Computed values

Task: estimate the DFT-LDA result for a 2D sheet of Sc4C2F3 (P-3m1) (1 layer) (remark: doubtful: it includes the strain energy of another functional's geometry).
Answer: heat of formation -2.3 eV/atom

Q: What does DFT (PBEsol) give for LaCo2B2 (I4/mmm)?
A: The DOS within ~0.4 eV of EF is 0.439 states/eV per atom.

Q: What does DFT (PBEsol) give for In3Bi3Se7S (R3m)?
A: The DOS within ~0.4 eV of EF is 0.247 states/eV per atom and the In3Bi3Se8–In3Bi3S8 mixing energy (R-3m endmembers as reference) is 1.792 meV atom⁻¹.

Q: What does HSE12s give for the (100) surface of CaCu2GeSe4 (I-42m) (9.1 Å film)?
A: The E_vac − E_VBM is 5.6 eV.

Task: estimate the DFT (r2SCAN) result for a neutral Ta vacancy (site 2 of 2) in TaNbAsP (Cc) (32-atom cell).
Answer: mean outward NN displacement Δr around the defect -0.031 Å and maximum atomic displacement in the host lattice 0.105 Å

Task: estimate the hybrid DFT (HSE06) result for neutral Sc on the Pt site in intermetallic Sc4Pt2PdAg (R-3m) (32-atom cell).
Answer: DOS within ~0.4 eV of EF 0.529 states/eV per atom

Q: What does DFT (r2SCAN) give for HfZr2O (C2)?
A: The theoretical band gap is 0.0 eV.

Q: What does hybrid DFT (HSE06) give for the intermetallic LaYRuPd (110) surface (F-43m) (9.9 Å film)?
A: The DOS within ~0.2 eV of EF is 0.430 states/eV per atom.

Q: What does DFT (PBEsol) give for P incorporated on the As sublattice in a sheet of InAsS3 (1 in 4)?
A: The E_vac − E_VBM is 5.7 eV.

Task: estimate the DFT (PBEsol) result for a neutral Sb vacancy (4-fold site) in CePdSb2 (P4/nmm) (32-atom cell, from the pure elements).
Answer: E_form 2.3 eV

Q: What does MS-PBEl give for the (11-20) surface of Ni2In2Bi (P3m1) (8.8 Å film)?
A: The vacuum work function is 4.0 eV.

Q: What does DFT (r2SCAN) give for the intermetallic Sr6Pt2Au (11-20) surface (P-31m) (7.4 Å film)?
A: The DOS within ~0.2 eV of EF is 0.616 states/eV per atom.